First-principles data

We ran HSE06-D3(BJ)//r2SCAN+rVV10 on the etch step (*N)2(*NH)Si(OCH3) + HF(g) + H2O(g) → (*N)2SiF(OCH3)···*NH2 + H2O(g) (HF adding across the Si-N back bond (to *NH), with H2O as the proton's relay) on β-Si3N4(0001) with 6.0 NH2 and 6.0 NH per nm² (1.50 nm² cell) and found that its calculated electronic gap of the starting thin slab model, counting surface states is 4.23 eV, its energy of the highest occupied state of the initial slab, referenced to vacuum is -4.88 eV, its LUMO level of the slab before the etch step (E_vac = 0) is -0.65 eV, its calculated band gap E_g of the thin slab after reaction (surface states included, any gas-phase product removed) is 4.18 eV, its slab HOMO energy vs. vacuum after reaction, with any gas-phase product removed is -4.93 eV and its bottom of the slab's unoccupied states relative to vacuum at the end of the step, with any evolved gas removed is -0.75 eV.
When carbon at the coincidence-lattice interface between Cu(111) and the Al-terminated (0001) face of wurtzite-structure AlN (one solute atom per 0.72 nm², matched at 13:9 surface cells, rotated by 13.9°, AlN strained by -2.2% and -2.2%) is calculated with PBEsol (remark: not checked against measurements; an idealized interface, with no sites tried inside the AlN), the energy change on moving the solute from an interstitial site in bulk Cu to the most stable segregation site is -0.57 eV.
We ran rev-vdW-DF2 on the band of the in-plane vibration of H bonded to three Mo (mixed with the up-and-down vibration of H bonded to three Mo; the higher in wavenumber of 2 such; one mode per cell) at the reacting site before the step Br* + H* → HBr (earlier: HBr dissociates at a bond to H) on bare Mo(110) (1.1 nm² cell) (remark: such values missed their lab check in r2SCAN+rVV10) and found that its harmonic frequency ω is 815 cm^-1.
We ran PBE0-D3(BJ)//ωB97X-D3(BJ) on gaseous BMe(NH3) (name: ammine(methyl)boron) (remark: not checked against measurements) and found that its vertical ionization potential is 6.11 eV and its adiabatic IP is 5.63 eV.
We ran r2SCAN on wurtzite AlN in which Mg replaces 2.08% of the cations and O replaces 2.08% of the anions (stress-free, one quasi-random Al47MgN47O cell) (remark: the same calculation in r2SCAN+rVV10 missed its lab check) and found that its kt2 (electromechanical coupling) is 6.7 %.
When the reaction CF3C(O)CC(CF3)O* → CF2C(O)CC(CF3)O* + F* on Al-terminated θ-CuAl2(001) is calculated with harmonic transition-state theory on r2SCAN+rVV10//rev-vdW-DF2 (remark: the same calculation in rev-vdW-DF2 missed its lab check on barriers), the log₁₀ of the forward rate constant k_f (s⁻¹) at 200 °C is 12.1, the log₁₀ of the forward rate constant k_f (s⁻¹) at 300 °C is 12.2, the log₁₀ of the forward rate constant k_f (s⁻¹) at 400 °C is 12.2 and the log₁₀(k_−1/s⁻¹), reverse step, per site with θ = 1 for each reacting adsorbate, T = 300 °C is -1.8.
We ran RPBE//r2SCAN+rVV10 on the reaction In* + 3 F* + 2 Hhfac(g) → In vacancy + InF(hfac)2(g) + 2 HF(g) at a top In atom (originally bonded to 3 O and 3 F) on fluorinated bixbyite In₂O₃(111) with 3.4 F/nm² (1.78 nm² cell) (remark: r2SCAN+rVV10 missed its lab check on which materials etch) and found that its total reaction energy per atom removed is 3.20 eV.
When the reaction SiH2Cl* → SiH* + HCl(g) (elimination from an adsorbed fragment; the group's Cl leaves with one of its own H atoms) at the two atoms of one dimer (Ge-SiH2Cl and Ge-H) on H-terminated Ge(001)-(2×1) except at the reaction site (2.56 nm² cell) is calculated with transition-state theory on ωB97M-V//r2SCAN+rVV10 (remark: not checked against measurements), the log10 k (s⁻¹) for barrier crossing from the initial state of the path, 300 °C is -14.1, the log10 k (s⁻¹) for barrier crossing from the initial state of the path, 400 °C is -9.9 and the log10 k (s⁻¹) for barrier crossing from the initial state of the path, 500 °C is -6.9.
When the PtSe₂/Ga₂Se₃ heterobilayer with polar α-In₂Se₃-type Ga₂Se₃ (1×1 on 1×1 cells, the polar layer strained to fit, the polar layer's dipole towards PtSe2, which lies on its fourfold side) is calculated with HSE06-D3(BJ) on r2SCAN+rVV10 geometries (remark: not checked against measurements), the out-of-plane electrostatic potential difference Δφ, vacuum above minus below is 1.210 V.
When an In atom (neighbours O at 2.05, 2.06, 2.15 and 2.26 Å; H at 1.87 Å; nearest metal Ga at 3.10 Å; 1.87 Å from the defect) at an O vacancy holding two H (charge +1; as two H on metals; the missing O was bonded to 2 In, 1 Ga and 1 Zn; nearest metals In at 2.1 Å, Zn at 2.2 Å, Ga at 2.3 Å, In at 2.7 Å and Zn at 3.1 Å) in amorphous InGaZnO4 is calculated with r2SCAN (remark: a learned potential made the glass; the structure isn't a minimum in HSE06; this method's Ga and In couplings were 30 to 70% too small in two measured radicals; the isotropic part lacks core polarization; this form is never the stable one in HSE06), the ¹¹⁵In hyperfine tensor average (A_xx + A_yy + A_zz)/3 is 79.7 MHz, the smallest-magnitude principal value of the ¹¹⁵In hyperfine tensor is 73.4 MHz, the second-strongest principal hyperfine coupling to the indium-115 nucleus is 73.8 MHz and the A_max(¹¹⁵In) (hyperfine principal value of largest magnitude) is 91.9 MHz.
When the removal of one surface atom as RuO(g) on initially unpassivated ruthenium (0001) surface with oxygen adsorbed to an areal density of 23.8 atoms/nm² (0.76 nm² cell) is calculated with RPBE//r2SCAN+rVV10 (remark: not checked against measurements; a rebuilt layer, which a real surface needn't reach; an upper bound; r2SCAN+rVV10's magnetism here may be an artefact), the ΔE_removal at the most favorable site found, with any ligands drawn from the surface is 3.92 eV.
When orthorhombic Ni₃Sn [No. 59] (with the a axis shorter than b) is calculated with RPBE (remark: not checked against measurements), the areal ballistic conductance for transport normal to the (001) plane is 0.723 ×10¹⁵ S/m², the areal ballistic conductance for transport normal to the (100) plane is 0.743 ×10¹⁵ S/m², the areal ballistic conductance for transport normal to the (010) plane is 0.649 ×10¹⁵ S/m², the areal ballistic conductance for transport normal to the (110) plane is 0.731 ×10¹⁵ S/m², the areal ballistic conductance for transport normal to the (101) plane is 0.780 ×10¹⁵ S/m² and the areal ballistic conductance for transport normal to the (011) plane is 0.669 ×10¹⁵ S/m².
When a Ga-for-Si substitution in orthorhombic nickel monosilicide (NiSi) [No. 62] is calculated with optB86b-vdW on r2SCAN geometries (remark: not checked against measurements), the E_sol(Ga), μ_Ga = E_bulk(Ga), μ_Si = E_bulk(Si) is 0.16 eV.
When a Te-for-O substitution in alpha-quartz silica (charge 0) is calculated with r2SCAN (remark: such values missed their lab check), the initial-state O 1s BE shift vs. pristine bulk (one atom, 3.4 Å from defect center) is 0.00 eV, the initial-state O 1s BE shift vs. pristine bulk (one atom, 3.5 Å from defect center) is 0.19 eV, the initial-state O 1s BE shift vs. pristine bulk (one atom, 3.8 Å from defect center) is 0.19 eV, the initial-state O 1s BE shift vs. pristine bulk (one atom, 4.9 Å from defect center) is -0.16 eV and the initial-state O 1s BE shift vs. pristine bulk (one atom, 5.4 Å from defect center) is -0.13 eV.
When tetragonal LiAg [No. 141] (r2SCAN structure) is calculated with PBEsol + Boltzmann transport with a constant mean free path (remark: the same calculation in r2SCAN missed its lab check; the lattice has imaginary phonons at 295 K in one or more functionals; the mean Hall coefficient's sign depends on the scattering that is assumed), the ordinary R_H at 295 K (H ∥ a, low-field limit, negative if electron-like) is -1.23 ×10⁻¹⁰ m³/C, the weak-field ordinary Hall constant at 295 K for a c-axis field (positive if hole-like) is -1.25 ×10⁻¹⁰ m³/C and the 295 K ordinary Hall coeff. (low field, avg. over directions, − for electrons, + for holes) is -1.24 ×10⁻¹⁰ m³/C.
When the fcc Au(111) / fcc Cu(111) junction (listed from the bottom up, matched at 3:4 surface cells, strained by up to 0.1%, each crystal's close-packed rows turned from the last one's by 30°) is calculated with r2SCAN (remark: an idealized interface), the interlayer separation d (lower Au/upper Cu) is 2.33 angstrom and the shortest Au–Cu bond length at the Au(bottom)/Cu(top) interface is 2.51 angstrom.
We ran r2SCAN + Boltzmann transport with a constant mean free path on half-Heusler MgNiBi [F-43m] (r2SCAN structure) (remark: this method missed its lab check) and found that its effective carrier density derived from the magnitude of the averaged Hall coefficient at 295 K is 2.96 ×10²² cm⁻³ and its ratio of Hall mobility to mean free path (in nm) at 295 K is 1.88 cm²/Vs.
We ran HSE06 on γ2′-AuCd (remark: not checked against measurements) and found that its areal ballistic conductance for transport normal to the (111) plane is 0.783 ×10¹⁵ S/m² and its mean ballistic G/A, averaged over all planes is 0.795 ×10¹⁵ S/m².
We ran r2SCAN+rVV10 on the reaction Si-O + H2O → Si-OH + H-O of one molecule with one Si-O bond in organosilicate glass (SiCOH) with CH2 as a quarter of its bridges (modelled as Si32C16O48H32) (at one 1.63 Å bond picked for a low transition state, with the attacked Si bonded to 3 O and 1 C, and the leaving O to 2 Si at an angle of 138° to the bond) (remark: not checked against measurements; the glass is a bond-switching model) and found that its insertion energy of the intact molecule from the gas phase to a site beside the bond in the empty glass is -0.53 eV.
When a free-standing 0.47 nm thick (111) film of Ag [Fm-3m] (2 atomic layers, 300 K, current along [1-21]) is calculated with PBEsol on rescaled r2SCAN geometries (remark: not checked against measurements), the ballistic conductance normalised to width is 5.74 G₀/nm, the area-normalized ballistic conductance is 0.950 ×10¹⁵ S/m², the specific ballistic conductance (G/A) divided by its bulk value is 1.07 and the electrical conductivity normalized to the bulk value for the same constant relaxation time is 1.05.
When Si₃H₈* → SiH₃SiH₂SiH₂* + H* on CoSi₂(111) is calculated with non-spin-polarized r2SCAN+rVV10//rev-vdW-DF2 (remark: the same calculation in rev-vdW-DF2 missed its lab check; these minima needn't be the lowest), the forward activation energy from the local minimum immediately preceding the transition state is 0.224 eV and the reverse barrier from the local minimum just after the transition state is 0.804 eV.
We ran transition-state theory on ωB97M-V//r2SCAN+rVV10 on the reaction O-H* + Hf(MeCp)2Me(OMe) → O-Hf(MeCp)2Me* + MeOH (Hf(MeCp)2Me(OMe) = methoxo(methyl)bis(methylcyclopentadienyl)hafnium) on amorphous Ta2O5 with 4.7 OH per nm² (1.27 nm² cell, gas at 10 Pa) (remark: r2SCAN+rVV10 missed its lab check on sticking probabilities; one patch of a glass that a learned potential made; the adsorbed molecule has a nearly broken bond; the slab has a lower form; with estimated vibrations) and found that its log10[k(250 °C)/s⁻¹] for the adsorbed precursor state reacting is 5.8.
When the reaction HF(g) → F(surface) + 1/2 H2(g) on F-covered NiAl(110) at a coverage of 13.0 F atoms/nm², starting from the clean surface (0.92 nm² cell) is calculated with r2SCAN+rVV10 (remark: this method missed its lab check; a rebuilt layer, which a real surface needn't reach), the mean reaction energy between zero coverage and this coverage is -1.66 eV.
When P on Al's site in alpha-Al2O3 [R-3c] (charge -1, spin 1/2, about C3 symmetry, nucleus: O with 4 Al at 1.87 to 1.98 Å, 2.9 Å from the atom with the most spin, mean of 3 alike) is calculated with HSE06, the oxygen-17 hyperfine interaction tensor eigenvalue closest to zero is -11.4 MHz, the ¹⁷O principal hyperfine coupling constant (middle by magnitude) is -11.4 MHz, the principal component of A(¹⁷O) with the largest absolute value is -20.7 MHz and the core contribution to the ¹⁷O Fermi contact term is 2.07 MHz.